| formula | system | theory | remark | result |
|---|---|---|---|---|
| a free-standing (011) film of 8 cation layers cut from monoclinic (P21/c) HfO2 | 2×1 cell, bare | r2SCAN+rVV10 | not checked against measurements | effective coordination number (ECN) in cation layer 1 from the surface, top and bottom averaged 5.3; effective coordination number (ECN) in cation layer 2 from the surface, top and bottom averaged 6.4; effective coordination number (ECN) in cation layer 3 from the surface, top and bottom averaged 6.8; effective coordination number (ECN) in cation layer 4 from the surface, top and bottom averaged 6.8 |
| a free-standing (100) film of 6 cation layers cut from antipolar orthorhombic (Pbca) Hf0.5Zr0.5O2 | indexed on a 10.0 × 5.2 × 5.1 Å cell, Hf and Zr in alternate planes, with 1 H2O taken up on each face per 27 Å² cell | r2SCAN+rVV10 | not checked against measurements | effective coordination number (ECN) in cation layer 1 from the surface, top and bottom averaged 6.1; effective coordination number (ECN) in cation layer 2 from the surface, top and bottom averaged 6.8; effective coordination number (ECN) in cation layer 3 from the surface, top and bottom averaged 6.9 |
| free-standing (111) slab of polar orthorhombic (Pca21) ZrO2 with 2 cation layers | c as polar axis, both surfaces F-substituted, each with 4 × (2 F for one O) per 46 Å², P+ and P− faces as cut | r2SCAN+rVV10 | not checked against measurements; the film left that phase as it relaxed, and what it became depends on the search; the phase may yet survive in DFT | effective co-ordination number of cation layer 1, counting inwards from the face with positive bound polarisation charge 6.6; effective co-ordination number of cation layer 2, counting inwards from the face with positive bound polarisation charge 6.3 |